Simulation summary

Within r2SCAN+rVV10, orthorhombic C<sub>2</sub>H<sub>2</sub>Cl<sub>2</sub>Cu<sub>2</sub>N<sub>3</sub> [Pnna] is found to have an elastic constant (C44) of 8.8 GPa, an elastic constant (C55) of 5.8 GPa and an elastic constant (C66) of 1.9 GPa.

Within r2SCAN, tetragonal TbPdSb<sub>2</sub> [P4/nmm] is found to have an elastic constant (C11) of 116 GPa, an elastic constant (C12) of 49.9 GPa, an elastic constant (C13) of 58.7 GPa, an elastic constant (C33) of 110 GPa, an elastic constant (C44) of 32.9 GPa and an elastic constant (C66) of 30.5 GPa.

Within r2SCAN, tetragonal BaLa<sub>2</sub>PdO<sub>5</sub> [P4/mbm] is found to have an elastic constant (C11) of 186 GPa, an elastic constant (C12) of 99.4 GPa, an elastic constant (C13) of 78.6 GPa, an elastic constant (C33) of 227 GPa, an elastic constant (C44) of 44.5 GPa and an elastic constant (C66) of 62.3 GPa.

monoclinic Ba<sub>2</sub>SrUO<sub>6</sub> [P2<sub>1</sub>/c] was studied in r2SCAN, where its elastic constant (C46) equals 5.5 GPa.

Within r2SCAN+rVV10, La2AsP [P4/mmm] is found to have an elastic constant (C11) of 133 GPa, an elastic constant (C12) of 64.2 GPa, an elastic constant (C13) of 26.7 GPa, an elastic constant (C33) of 172 GPa, an elastic constant (C44) of 34.5 GPa and an elastic constant (C66) of 72.5 GPa.

monoclinic Ba<sub>5</sub>Sr<sub>7</sub> [C2/m] was studied in r2SCAN, where its elastic constant (C46) equals 0.0 GPa.

Sr2RhIr3 [R-3m] was studied in r2SCAN, where its elastic constant (C11) equals 235 GPa, its elastic constant (C12) equals 126 GPa, its elastic constant (C13) equals 102 GPa, its elastic constant (C33) equals 214 GPa, its elastic constant (C44) equals 57.6 GPa and its elastic constant (C14) equals 7.1 GPa.

NdFe2Si2 [I4/mmm] was studied in r2SCAN, where its elastic constant (C11) equals 191 GPa, its elastic constant (C12) equals 96.9 GPa, its elastic constant (C13) equals 74.6 GPa, its elastic constant (C33) equals 215 GPa, its elastic constant (C44) equals 73.9 GPa and its elastic constant (C66) equals 95.6 GPa.

Within r2SCAN, YPt4In4 [P63/mmc] is found to have an elastic constant (C11) of 194 GPa, an elastic constant (C12) of 116 GPa, an elastic constant (C13) of 87.3 GPa, an elastic constant (C33) of 221 GPa and an elastic constant (C44) of 45.5 GPa.

Within r2SCAN+rVV10, monoclinic C<sub>22</sub>H<sub>17</sub>N [C2] is found to have an elastic constant (C11) of 16.4 GPa, an elastic constant (C12) of 8.6 GPa, an elastic constant (C13) of 11.2 GPa, an elastic constant (C22) of 17.8 GPa, an elastic constant (C23) of 9.8 GPa and an elastic constant (C33) of 15.9 GPa.

orthorhombic Sr<sub>2</sub>ScInSe<sub>5</sub> [Cmc2<sub>1</sub>] was studied in r2SCAN+rVV10, where its elastic constant (C11) equals 99.2 GPa, its elastic constant (C12) equals 23.0 GPa, its elastic constant (C13) equals 31.2 GPa, its elastic constant (C22) equals 65.8 GPa, its elastic constant (C23) equals 32.9 GPa and its elastic constant (C33) equals 69.7 GPa.

Within r2SCAN, monoclinic La<sub>2</sub>PtGa [P2<sub>1</sub>/m] is found to have an elastic constant (C11) of 79.9 GPa, an elastic constant (C12) of 52.2 GPa, an elastic constant (C13) of 50.5 GPa, an elastic constant (C22) of 95.2 GPa, an elastic constant (C23) of 68.9 GPa and an elastic constant (C33) of 80.2 GPa.

triclinic ZnGa<sub>3</sub>ON<sub>3</sub> [P1] was studied in r2SCAN, where its elastic constant (C45) equals -0.8 GPa, its elastic constant (C46) equals 0.0 GPa and its elastic constant (C56) equals -1.0 GPa.

SrCa5O6 [C2/m] was studied in r2SCAN, where its elastic constant (C44) equals 78.2 GPa, its elastic constant (C55) equals 79.0 GPa, its elastic constant (C66) equals 75.4 GPa, its elastic constant (C15) equals -3.8 GPa, its elastic constant (C25) equals 3.2 GPa and its elastic constant (C35) equals -0.4 GPa.

Within r2SCAN, tetragonal Hf<sub>2</sub>Ti<sub>4</sub>In<sub>2</sub>N [I4/mmm] is found to have an elastic constant (C11) of 201 GPa, an elastic constant (C12) of 57.9 GPa, an elastic constant (C13) of 108 GPa, an elastic constant (C33) of 156 GPa, an elastic constant (C44) of 84.3 GPa and an elastic constant (C66) of 56.3 GPa.

Within r2SCAN+rVV10, monoclinic C<sub>14</sub>H<sub>12</sub>CuN<sub>4</sub>O<sub>4</sub> [P2<sub>1</sub>/c] is found to have an elastic constant (C46) of 1.4 GPa.